Calculated properties

According to r2SCAN+rVV10, initially bare bixbyite Y2O3(111), after replacing 1.5 O per nm² by 2 Br each (1.94 nm² cell) (remark: from a provisional projection) has a mean ICOHP for Br-Y pairs where the added Br binds to 3 Y of -2.18 eV and an avg. Br-Y bond order from ICOBI, added Br on 3 Y of 0.34.